Calculated properties

GaBAsSb in R3m, #160; DFT (LDA); N(E) within ~0.2 eV of EF 0.328 states/eV per atom; mean Fermi velocity ⟨vF⟩ 9.555 10⁵ m/s
Ca2TiMnBi4 in P-4m2, #115; DFT-r2SCAN (remark: doubtful); N(E) within ~0.2 eV of EF 0.469 states/eV per atom; spin polarization near EF -59.65 %; maximum site-projected spin moment 3.947 Bohr magnetons